Q: What does revTPSS give for Be₃Ba₃AsP₂H₃ [#146]?
A: The hole mass (harmonic mean over directions) is 1.296 m_e and the energy of mixing from BaBePH and BaBeAsH in the P3m1 structure is -0.065 meV/atom.

Task: estimate the r2SCAN meta-GGA result for CdZr (110) [#129] (d_slab = 4.3 Å).
Answer: mean distance to the nearest neighbour 3.019 Å, distance between the film's outermost nuclei 2.224 Å and shortest distance between two atoms 2.965 Å

Task: estimate the rVV10 result for a nanosheet of V₃WSe₈ [#8] (number of layers: 2).
Answer: density of states within about 0.2 eV of the Fermi level 0.356 states/eV per atom and largest spin moment on one atom 0.919 μB

Q: What does r2SCAN+SOC give for Al₄Ni₃Rh [#123]?
A: The density of states within about 0.4 eV of the Fermi level is 0.403 states/eV per atom.

Task: estimate the r2SCAN meta-GGA result for the point defect N_O in BiAuOS [#67] (12.5% N substitution).
Answer: lattice constant a 5.709 Å, lattice constant b 5.623 Å, lattice constant c 9.280 Å, mean distance from the doped site to its 4 nearest neighbours 2.279 Å and change in volume per atom 0.979 %

Q: What does GGA-PBEsol give for MAX-phase GaV₂C?
A: The density of states within about 0.2 eV of the Fermi level is 0.564 states/eV per atom.

Task: estimate the r2SCAN meta-GGA result for Bi₂PdY₆ [#157].
Answer: lattice constant a 8.454 Å and lattice constant c 4.157 Å

Task: estimate the rMS-RPBEl result for alpha-P₃N₅ [#15].
Answer: calculated widest gap near the Fermi level 4.036 eV and calculated gap between filled and empty levels 4.036 eV
Experiment gives P3N5 (amorphous) an optical gap of 5.1 eV (film, approximate value).

Q: What does HISS give for a nanosheet of Sn₂Se₃ [#166] (number of layers: 3)?
A: The calculated band gap is 0.00 eV.

Q: What does optB88-vdW give for CuTa₅ (110) [#12] (d_slab = 12.8 Å)?
A: The work function is 4.11 eV.

Task: estimate the vdW-DF-cx result for the point defect V_Cs⁰ in Dion–Jacobson Nb₂BiCsO₇ (44 atoms per supercell, pure elements as reference) (remark: doubtful: it includes the strain energy of another functional's geometry).
Answer: formation energy 5.61 eV

Q: What does PET-OMAD-S+D3(BJ) (machine-learned potential) give for ScRb₂SbTe₄ [#10]?
A: The formation energy is -0.87 eV per atom.

Q: What does r2SCAN+SOC give for the (110) surface of YScCu2 [P4/mmm] (7.0 Å film) (remark: doubtful: it includes the strain energy of another functional's geometry)?
A: The surface energy is 1.28 J/m².

Q: What does rVV10 give for a sheet of Ni2Al2Se5 [P-3m1] (1 layer) (remark: not the ground state; doubtful)?
A: The work function is 4.06 eV.

Q: What does GGA-PBEsol give for the (101) surface of Ir3Ge [I4/mcm] (6.6 Å film)?
A: The density of states within about 0.2 eV of the Fermi level is 0.932 states/eV per atom.

Q: What does HSE06 hybrid DFT give for the point defect V_Se⁰ (site 5 of 6) in a sheet of SnTiSSe₃ (36-atom host supercell) (remark: doubtful)?
A: The work function is 5.51 eV.